Task: estimate the r²SCAN result for AlZn2Pt8 [C2/m, monoclinic].
Answer: avg. Im ε_inter for λ from 800 to 2500 nm 55

Q: What does r²SCAN give for IrZrSi [Pnma, orthorhombic]?
A: The R at λ = 450 nm is 46 %, the R at λ = 550 nm is 48 %, the R at λ = 633 nm is 51 % and the R at λ = 650 nm is 52 %.

Task: estimate the r²SCAN result for PtRhP [F-43m, cubic].
Answer: enthalpy of formation -0.59 eV per atom

Q: What does r²SCAN give for AlPd8Sb2 [C2/m, monoclinic]?
A: The R at λ = 450 nm is 50 %, the R at λ = 550 nm is 58 %, the R at λ = 633 nm is 60 % and the R at λ = 650 nm is 59 %.